{"formula": "AlMnB4", "sg": "Pbam", "xc": "r²SCAN", "calculated band gap [eV]": 0.00}
{"formula": "Sr3GeSe3S", "sg": "R3m", "xc": "G0W0 with spin-orbit coupling", "calculated band gap [eV]": 2.20}
{"formula": "W8Bi15LaO48", "sg": "P1", "xc": "HSE06", "calculated band gap [eV]": 3.18}
{"formula": "AlSbO3", "sg": "R-3", "xc": "HSE06", "calculated band gap [eV]": 3.83}